Calculations on Ti migration by the interstitial mechanism in RuSi (Pm-3m) with r²SCAN yield a net Bader charge of the Ti atom in the transition state of 1.14 e, a transition-state titanium magnetic moment of 0 μB, a defect relaxation volume in the saddle-point configuration of 29.6 Å^3, a d_min(Ti-Ru) at the TS of 2.16 Å and a d_min(Ti-Si) at the TS of 2.25 Å. With r²SCAN, we obtain for an In atom (bonded to 6 O; 3.48 Å from the defect) at interstitial H (charge -1; as H on metal; nearest metals In at 1.8 Å, In at 2.0 Å, In at 3.1 Å, In at 3.2 Å and In at 3.2 Å) in am-In2O3 (remark: not checked against measurements; a learned potential made the glass; usually not the lowest form at this charge; without the cell's charged background, about 0.2 eV higher per unit of positive charge; with the core hole its sign may differ) an In 1s BE shift (initial state only) vs. mean In BE of the defect-free film of -0.28 eV and an initial-state In 1s core-level binding energy shift relative to the same atom in the defect-free structure of -0.06 eV. Calculations on a Ga atom (with a share of the trapped electrons; neighbours O at 1.83, 1.90 and 1.90 Å; nearest metal In at 2.59 Å; 2.18 Å from the defect) at an O vacancy (charge 0; the missing O was bonded to 2 In, 1 Ga and 1 Zn; nearest metals In at 1.9 Å, Ga at 2.2 Å, Zn at 2.4 Å, In at 2.8 Å and Ga at 3.5 Å) in a-InGaZnO (In:Ga:Zn = 2:3:1) with HSE06 ΔSCF on r2SCAN geometries (remark: not checked against measurements; a learned potential made the glass) yield a Ga 2p XPS binding energy shift vs. the mean over Ga atoms in the defect-free film of -1.08 eV. With LAK ΔSCF on r2SCAN geometries, we obtain for a Zn atom (neighbours O at 1.97, 2.02 and 2.12 Å; H at 1.61 Å; nearest metal Ga at 2.86 Å; 1.61 Å from the defect) at an O vacancy holding two H (charge 0; as two H on metals; the missing O was bonded to 1 Ga and 3 Zn; nearest metals Zn at 1.7 Å, Zn at 2.0 Å, Ga at 2.3 Å, Zn at 2.9 Å and Ga at 3.2 Å) in amorphous In-Ga-Zn oxide (In:Ga:Zn = 1:3:2) (remark: not checked against measurements; a learned potential made the glass) a Zn 2p XPS binding energy shift vs. the mean over Zn atoms in the defect-free film of 0.68 eV.